Crystal, Space group, Case, Functional, Remark, N 1s core-electron binding energy shift (ΔCEBE) relative to the pristine lattice [eV]
wurtzite AlN, P63mc, "Ga on Al's site next to Si on Al's site, charge -1, atom: N with 1 Si at 1.68 Å, 2 Al at 1.88 Å and 1 Ga at 2.18 Å, 1.7 Å from the defect", HSE06 ΔSCF on r²SCAN geometries, such values missed their lab check, -1.00